MS2 gives Mg2LaAg (F-43m, cubic) a ΔE_f of -0.19 eV/atom.
DFT-PBEsol predicts that ordered Ga0.8Al0.2N (I-4, tetragonal) has a transverse wave speed c_T in a polycrystalline solid of 4.398 km s⁻¹ and a Debye temperature Θ_D from the average sound velocity of 650.9 K.
vdW-DF3-opt2 predicts that W2PtIr (Amm2) (remark: doubtful: it includes the strain energy of another functional's geometry) has a ΔE_f of -0.15 eV/atom.
DFT-PBEsol predicts that CaBeF4 (I41/a, tetragonal) (strained +5.4% in shear between [110] and [001]) has a calculated band gap of 8.03 eV.
rVV10 predicts that ZnSbI (Cmcm, orthorhombic) (remark: doubtful: the gap is so narrow that the bands may be crossed or inverted) has a calculated minimum direct band gap of 0.139 eV.
mBJ gives scheelite SrWO4 (I41/a, tetragonal) a calculated minimum direct band gap of 5.495 eV.
DFT-PBEsol predicts that AlB3N3P (Cm, monoclinic) (remark: doubtful) has a hole effective mass (harmonic mean over directions) of 0.393 m₀.
DFT-PBEsol predicts that TiPtCu2 (I4/mmm, tetragonal) has a ρ(300 K) of 40.4 uOhm cm.